1. orthorhombic Nb3Ru (Cmcm, no. 63), (001) facet, 6.8-Å-thick slab: r2SCAN surface energy per unit area 2.6 J/m^2
2. hexagonal Ag3Sn (P6_3/mmc, no. 194), (0001) facet, 7.1-Å-thick slab: LDA (remark: doubtful: it includes the strain energy of another functional's geometry) surface energy per unit area 1.0 J/m^2
3. MgGa2 (I4/mmm), (110) surface, 6.4 Å film: r2SCAN surface energy per unit area 0.6 J/m^2
4. tetragonal CaIr2Sn2 (P4/nmm, no. 129), (110) facet, 8.7-Å-thick slab: PBEsol surface energy per unit area 1.1 J/m^2
5. orthorhombic BaCa3Ge2 (Pmc2_1, no. 26), (110) facet, 8.6-Å-thick slab: HISS+SOC (remark: doubtful: it includes the strain energy of another functional's geometry) surface energy per unit area 0.7 J/m^2
6. trigonal VWAl (P3m1, no. 156), (11-20) facet, 4.3-Å-thick slab: PBEsol surface energy per unit area 2.7 J/m^2
7. monoclinic LaRhSi2 (P2_1/m, no. 11), (100) facet, 8.8-Å-thick slab: LDA (remark: doubtful: it includes the strain energy of another functional's geometry) surface energy per unit area 1.5 J/m^2
8. HfNb2VC4 (I4/mmm), (100) surface, 11.1 Å film: PBEsol surface energy per unit area 1.7 J/m^2